First-principles data

Q: What does PBEsol give for a (101)-oriented Al3 Ni2 Pd1 surface (space group P4/mmm) (13.8 Å film)?
A: The density of states within about 0.2 eV of the Fermi level is 0.461 states/eV per atom.

Task: estimate the WC result for a (110)-oriented C1 N1 Ta2 surface (space group Cmc2_1) (12.4 Å film).
Answer: density of states within about 0.2 eV of the Fermi level 0.475 states/eV per atom

Task: estimate the HSE06 result for a (110)-oriented Pt3 Ru1 Y4 surface (space group P4/mmm) (7.3 Å film) (remark: doubtful).
Answer: density of states within about 0.2 eV of the Fermi level 0.623 states/eV per atom

Q: What does MS-PBEl give for a (010)-oriented HT-TiPtGe surface (7.7 Å film)?
A: The density of states within about 0.2 eV of the Fermi level is 0.753 states/eV per atom.

Task: estimate the PBEsol result for a (11-20)-oriented B1 Mg1 surface (space group R-3m) (4.7 Å film) (remark: doubtful).
Answer: density of states within about 0.2 eV of the Fermi level 0.465 states/eV per atom

Q: What does PBEsol give for a (100)-oriented Ag3 Cu1 surface (space group P4/nmm) (7.1 Å film)?
A: The density of states within about 0.2 eV of the Fermi level is 0.309 states/eV per atom.

Task: estimate the HSE06 result for a (101)-oriented Au2 Sn1 surface (space group I4/mmm) (13.6 Å film).
Answer: density of states within about 0.2 eV of the Fermi level 0.289 states/eV per atom

Task: estimate the r2SCAN result for a (100)-oriented Au1 Cu2 Zn1 surface (space group I4/mmm) (5.6 Å film).
Answer: density of states within about 0.2 eV of the Fermi level 0.304 states/eV per atom

Task: estimate the HSE06 result for a (10-11)-oriented Ni1 Si1 Ta1 surface (space group R-3m) (9.9 Å film).
Answer: density of states within about 0.2 eV of the Fermi level 0.475 states/eV per atom

Q: What does LDA give for As1 Co1 Sc2 (space group Amm2)?
A: The density of states within about 0.2 eV of the Fermi level is 0.734 states/eV per atom and the mean Fermi velocity is 2.037 10⁵ m/s.

Task: estimate the PBEsol+SOC result for a (100)-oriented As1 Np1 S1 surface (space group P4/nmm) (5.7 Å film) (remark: doubtful: differences from other cells or methods may come from unequal k-meshes, smearings or other settings).
Answer: density of states within about 0.2 eV of the Fermi level 1.556 states/eV per atom, largest spin moment on one atom 3.195 μB and largest orbital moment on one atom, in size 3.359 μB

Q: What does r2SCAN give for the (100) surface of SrAu2Ag2 (space group I4/mmm) (4.1 Å film) (remark: doubtful)?
A: The density of states within about 0.2 eV of the Fermi level is 0.236 states/eV per atom.

Q: What does PBEsol give for a slab model of the (001) surface of Al1 Pd2 (about 15 Å thick, with Pt for the outermost Pd) (remark: doubtful)?
A: The density of states within about 0.2 eV of the Fermi level is 0.288 states/eV per atom.

Task: estimate the LDA result for Mo3 Ni1 Ru2 (space group P-6m2).
Answer: density of states within about 0.2 eV of the Fermi level 0.868 states/eV per atom

Task: estimate the r2SCAN result for Fe1 Ir1 Rh1 Sc1 (space group F-43m).
Answer: density of states within about 0.2 eV of the Fermi level 0.476 states/eV per atom, mean Fermi velocity 2.999 10⁵ m/s, spin polarisation near the Fermi level -53.12 %, shear modulus (Hill average) 79.28 GPa, Young's modulus (Hill average) 208.6 GPa and elastic constant C11 274.3 GPa

Q: What does r2SCAN give for a (001)-oriented Co5 Se8 surface (space group F-43m) (14.5 Å film)?
A: The density of states within about 0.2 eV of the Fermi level is 0.510 states/eV per atom.

Q: What does N12 give for Ga3 Ge2 Pt1 Sr3 (space group P-62m) (remark: doubtful)?
A: The density of states within about 0.2 eV of the Fermi level is 0.368 states/eV per atom.

Task: estimate the HLE17 result for Ca1 Cu2 Mg2 (space group Cmc2_1) (remark: doubtful).
Answer: density of states within about 0.2 eV of the Fermi level 0.489 states/eV per atom

Task: estimate the WC result for a (101)-oriented ThCr2Si2-type BaRh2As2 surface (7.7 Å film).
Answer: density of states within about 0.2 eV of the Fermi level 0.306 states/eV per atom

Q: What does HSEsol give for Nb1 V4 W5 (space group P4/mmm)?
A: The density of states within about 0.2 eV of the Fermi level is 0.667 states/eV per atom.

Q: What does BLYP give for the (010) surface of YScGe2 (space group Pmc21) (5.6 Å film)?
A: The density of states within about 0.2 eV of the Fermi level is 0.993 states/eV per atom.

Q: What does PBEsol give for a (11-20)-oriented C4 Hf1 Si2 Ta1 surface (space group P3m1) (4.9 Å film)?
A: The density of states within about 0.2 eV of the Fermi level is 0.160 states/eV per atom.

Task: estimate the r2SCAN result for a (11-20)-oriented Ca1 P1 Pt1 surface (space group P-6m2) (10.0 Å film) (remark: doubtful).
Answer: density of states within about 0.2 eV of the Fermi level 0.359 states/eV per atom

Q: What does HISS give for a (101)-oriented Al1 V3 W2 surface (space group P4/mmm) (11.7 Å film)?
A: The density of states within about 0.2 eV of the Fermi level is 0.555 states/eV per atom.

Task: estimate the PBEsol result for Pd1 Ti1 Zr1 (space group I4mm).
Answer: density of states within about 0.2 eV of the Fermi level 0.780 states/eV per atom, mean Fermi velocity 3.367 10⁵ m/s, shear modulus (Hill average) 49.93 GPa, Young's modulus (Hill average) 134.2 GPa, elastic constant C11 215.1 GPa and elastic constant C12 92.84 GPa

Q: What does r2SCAN give for Al3 Pd4 Ti1 (space group R-3m)?
A: The density of states within about 0.2 eV of the Fermi level is 0.476 states/eV per atom.

Task: estimate the HSE06 result for a (100)-oriented Mo1 W1 surface (space group P4/nmm) (4.4 Å film) (remark: doubtful).
Answer: density of states within about 0.2 eV of the Fermi level 0.704 states/eV per atom

Q: What does PBEsol give for a (10-11)-oriented Ag1 Pt4 surface (space group R-3m) (4.8 Å film)?
A: The density of states within about 0.2 eV of the Fermi level is 1.315 states/eV per atom.

Task: estimate the r2SCAN result for the (111) surface of platinum(II,IV) oxide (Pt3O4) (space group Pm-3n) (8.1 Å film).
Answer: density of states within about 0.2 eV of the Fermi level 0.811 states/eV per atom

Task: estimate the PBEsol result for the (001) surface of AgCu3In (space group P-1) (12.1 Å film).
Answer: density of states within about 0.2 eV of the Fermi level 0.381 states/eV per atom

Task: estimate the r2SCAN result for a (110)-oriented Cu4 Mn1 Pd4 surface (space group I4/mmm) (11.1 Å film).
Answer: density of states within about 0.2 eV of the Fermi level 0.365 states/eV per atom, spin polarisation near the Fermi level -11.84 % and largest spin moment on one atom 3.964 μB

Q: What does HSE12s give for a (001)-oriented Al1 Cu1 Ni1 surface (space group Cmcm) (3.8 Å film) (remark: doubtful)?
A: The density of states within about 0.2 eV of the Fermi level is 0.373 states/eV per atom.